First-principles data

We ran HSE06 on substitutional C on an O site with added H near the amorphous Al2O3/amorphous In3GaZn2O8 interface (d_int = 2.3 Å (in a-In3GaZn2O8, from interface #1)) (remark: one site in one model; a metastable level; the glass itself may hold the carrier; this method missed its lab check) and found that its (0/-1) charge transition level above the VBM of amorphous In3GaZn2O8 is 2.18 eV.